r2SCAN+rVV10 gives SrAg2TeSe [#156] a bulk elastic modulus of 50 GPa.